orthorhombic HfZr2Co3Zn3In3 (Imm2, no. 44), +0.5% equibiaxial strain in (001) | PET-MAD-S 1.6 (machine-learned potential) | elastic strain energy 0.362 meV/atom | mean in-plane stress σ∥ (positive = tensile) 0.726 GPa
tetragonal CsKRb2Mg4P4 (I4mm, no. 107), +2% equibiaxial strain in (100) | DFT (r2SCAN) | elastic strain energy 4.042 meV/atom | mean in-plane stress σ∥ (positive = tensile) 1.125 GPa
tetragonal Ba2Y2LiAg3 (I4mm, no. 107), uniaxial strain ε = -1.5% along [001] | MACE-MPA-0 (machine-learned potential) | elastic strain energy 0.969 meV/atom | uniaxial tensile stress (negative in compression) -0.719 GPa
orthorhombic B2NP (Pmc21, no. 26), +1.2% equibiaxial strain in (001) | DFT (PBEsol) | elastic strain energy 4.566 meV/atom | mean in-plane stress σ∥ (positive = tensile) 7.178 GPa
Cd2SiS4 (I-42m), +3% uniaxial strain along [100] | vdW-DF3-opt1 | elastic strain energy 1.863 meV/atom | uniaxial tensile stress (negative in compression) 0.851 GPa
cubic ScZrRuPt (F-43m, no. 216), +1% equibiaxial strain in (001) | DFT (r2SCAN) (remark: doubtful) | elastic strain energy -0.564 meV/atom
rhombohedral TlHF2 (R-3m, no. 166), uniaxial strain ε = +0.5% along [0001] | DFT (PBEsol) | elastic strain energy 0.022 meV/atom | uniaxial tensile stress (negative in compression) 0.077 GPa
AuInS2 (R-3m), +2% uniaxial strain along [0001] | DFT (r2SCAN) | elastic strain energy 5.904 meV/atom | uniaxial tensile stress (negative in compression) 4.004 GPa
rhombohedral CdZn4S2Te3 (R3m, no. 160), -0.8% equibiaxial strain in (10-10) | Stillinger-Weber (force field) | elastic strain energy 1.325 meV/atom | mean in-plane stress σ∥ (positive = tensile) -1.030 GPa
CdSe (Fm-3m), -1.2% biaxial strain in the (110) plane | hybrid DFT (HSE06) | elastic strain energy 2.527 meV/atom | mean in-plane stress σ∥ (positive = tensile) -1.484 GPa
rhombohedral Ba2OsBiO6 (R-3, no. 148), uniaxial strain ε = -0.75% along [1-100] | DFT (r2SCAN) (remark: not the ground state; doubtful: the cells may differ in a second way, such as a distortion that only some of them made, so their differences needn't come from the stated change) | elastic strain energy 0.127 meV/atom | uniaxial tensile stress (negative in compression) 0.590 GPa
hexagonal lithium peroxide (P63/mmc, no. 194), +2% equibiaxial strain in (11-20) | DFT (PBEsol) | elastic strain energy 3.242 meV/atom | mean in-plane stress σ∥ (positive = tensile) 3.100 GPa